Computed values

formula; space group; theory; result
triclinic Cl4Hg2InTl; #1; r2SCAN+rVV10; "6s-projected electron count per Tl site in the occupied bands 2.0; barycentre of the filled part of the Tl 6s band referenced to the valence band edge E_v -5.05 eV; 6p-projected electron count per Tl site in the occupied bands 0.9; 5d-projected electron count per Hg site in the occupied bands 10; barycentre of the filled part of the Hg 5d band referenced to the valence band edge E_v -5.75 eV; 5s-projected electron count per In site in the occupied bands 0.8"
monoclinic Ag2MgPd2; #12; DFT (r2SCAN); "4d-projected electron count per Pd site in the occupied bands 9.6; centroid of the occupied Pd 4d PDOS (E_F = 0) -2.44 eV; 4d-projected electron count per Ag site in the occupied bands 9.9; centroid of the occupied Ag 4d PDOS (E_F = 0) -4.87 eV"
SrSnO3; R-3; DFT (r2SCAN); "5s-projected electron count per Sn site in the occupied bands 0.7; barycentre of the filled part of the Sn 5s band referenced to the valence band edge E_v -5.49 eV; 5p-projected electron count per Sn site in the occupied bands 0.9; barycentre of the filled part of the Sn 5p band referenced to the valence band edge E_v -2.94 eV; 2p-projected electron count per O site in the occupied bands 5.1; barycentre of the filled part of the O 2p band referenced to the valence band edge E_v -1.43 eV"
trigonal IrK3O5; #152; DFT (r2SCAN); "3p-projected electron count per K site in the occupied bands 6.0; barycentre of the filled part of the K 3p band referenced to the valence band edge E_v -12.71 eV; 5d-projected electron count per Ir site in the occupied bands 5.8; barycentre of the filled part of the Ir 5d band referenced to the valence band edge E_v -6.05 eV; 2p-projected electron count per O site in the occupied bands 4.9; barycentre of the filled part of the O 2p band referenced to the valence band edge E_v -2.93 eV"
monoclinic C12H14CdI2N2; #15; r2SCAN+rVV10; "2p-projected electron count per C site in the occupied bands 2.9; barycentre of the filled part of the C 2p band referenced to the valence band edge E_v -4.45 eV; 5p-projected electron count per I site in the occupied bands 5.6; barycentre of the filled part of the I 5p band referenced to the valence band edge E_v -0.94 eV"
Ag3Mg2F7; I4/mmm; DFT (r2SCAN); "4d-projected electron count per Ag site in the occupied bands 10; barycentre of the filled part of the Ag 4d band referenced to the valence band edge E_v -0.67 eV; 2p-projected electron count per F site in the occupied bands 5.8; barycentre of the filled part of the F 2p band referenced to the valence band edge E_v -3.50 eV"
BaZnMnF7; P21/c; r2SCAN+U; "2p-projected electron count per F site in the occupied bands 5.7; barycentre of the filled part of the F 2p band referenced to the valence band edge E_v -3.56 eV"
Sc5AuZn4; P4/mmm; DFT (r2SCAN); "3d-projected electron count per Sc site in the occupied bands 2.1; centroid of the occupied Sc 3d PDOS (E_F = 0) -1.72 eV; 5d-projected electron count per Au site in the occupied bands 9.6; centroid of the occupied Au 5d PDOS (E_F = 0) -5.25 eV; 3d-projected electron count per Zn site in the occupied bands 9.9; centroid of the occupied Zn 3d PDOS (E_F = 0) -7.26 eV"
orthorhombic In2PdPt2Ti3Zn; #38; DFT (r2SCAN); "3d-projected electron count per Ti site in the occupied bands 2.9; centroid of the occupied Ti 3d PDOS (E_F = 0) -1.88 eV; 4d-projected electron count per Pd site in the occupied bands 9.3; centroid of the occupied Pd 4d PDOS (E_F = 0) -3.71 eV; 5d-projected electron count per Pt site in the occupied bands 8.9; centroid of the occupied Pt 5d PDOS (E_F = 0) -3.98 eV"
orthorhombic FeSi2Zr; #62; DFT (r2SCAN); "4d-projected electron count per Zr site in the occupied bands 3.3; centroid of the occupied Zr 4d PDOS (E_F = 0) -2.90 eV; 3d-projected electron count per Fe site in the occupied bands 7.1; centroid of the occupied Fe 3d PDOS (E_F = 0) -1.82 eV; 3p-projected electron count per Si site in the occupied bands 2.8; centroid of the occupied Si 3p PDOS (E_F = 0) -4.06 eV"
tetragonal FeLaSi; #129; DFT (r2SCAN); "3p-projected electron count per Si site in the occupied bands 3.1; centroid of the occupied Si 3p PDOS (E_F = 0) -2.78 eV"
monoclinic CoLaZn; #12; DFT (r2SCAN); "5d-projected electron count per La site in the occupied bands 2.6; centroid of the occupied La 5d PDOS (E_F = 0) -1.96 eV; 4f-projected electron count per La site in the occupied bands 0.2; centroid of the occupied La 4f PDOS (E_F = 0) -1.38 eV; 3d-projected electron count per Co site in the occupied bands 7.9; centroid of the occupied Co 3d PDOS (E_F = 0) -2.03 eV"
monoclinic ClHg2Sb3; #15; r2SCAN+rVV10; "5d-projected electron count per Hg site in the occupied bands 9.9; barycentre of the filled part of the Hg 5d band referenced to the valence band edge E_v -6.71 eV; 5s-projected electron count per Sb site in the occupied bands 1.8; barycentre of the filled part of the Sb 5s band referenced to the valence band edge E_v -8.93 eV; 5p-projected electron count per Sb site in the occupied bands 3.4; barycentre of the filled part of the Sb 5p band referenced to the valence band edge E_v -2.55 eV"
tetragonal AuMn3Ti4; #123; DFT (r2SCAN); "3d-projected electron count per Ti site in the occupied bands 2.9; centroid of the occupied Ti 3d PDOS (E_F = 0) -1.88 eV; 3d-projected electron count per Mn site in the occupied bands 5.9; centroid of the occupied Mn 3d PDOS (E_F = 0) -1.84 eV; 5d-projected electron count per Au site in the occupied bands 9.6; centroid of the occupied Au 5d PDOS (E_F = 0) -5.49 eV"
orthorhombic F6SSn4; #36; r2SCAN+rVV10; "5s-projected electron count per Sn site in the occupied bands 1.7; barycentre of the filled part of the Sn 5s band referenced to the valence band edge E_v -4.42 eV; 5p-projected electron count per Sn site in the occupied bands 1.0; barycentre of the filled part of the Sn 5p band referenced to the valence band edge E_v -3.55 eV; 3p-projected electron count per S site in the occupied bands 4.7; barycentre of the filled part of the S 3p band referenced to the valence band edge E_v -1.98 eV"
tetragonal Ag3La2Sc; #123; DFT (r2SCAN); "4d-projected electron count per Ag site in the occupied bands 9.7; centroid of the occupied Ag 4d PDOS (E_F = 0) -5.13 eV"